DFT results

Crystal; Case; Theory; Remark; Result
otherwise clean Si(001)-2×1; "reaction GeH2C4H9* → GeH2* + H* + CH2C(CH3)2(g) (β-hydride elimination; the group's β H atom goes to a surface Si atom that is three or more bonds from its site) at the two atoms of one dimer (Si-GeH2C4H9 and Si-H), 2.36 nm² cell"; r²SCAN+rVV10; the saddle covers only part of the step; ZPE correction to the activation barrier, measured from the start of the path -0.11 eV
α-cristobalite SiO2(101) with 4.9 single silanols per nm²; "reaction O-Mo(NtBu)2(NMe2)* → O-Mo(NtBu)(NMe2)(NH)* + Me2C=CH2 (alkene elimination; following O-H* + Mo(NtBu)2(NMe2)2 → O-Mo(NtBu)2(NMe2)* + HNMe2; the grafted Mo is bonded to one O of the surface), 1.63 nm² cell"; r²SCAN+rVV10; -; "zero-point correction to the activation barrier (from an intermediate) -0.24 eV; zero-point energy correction to the reaction energy to the separated products -0.14 eV"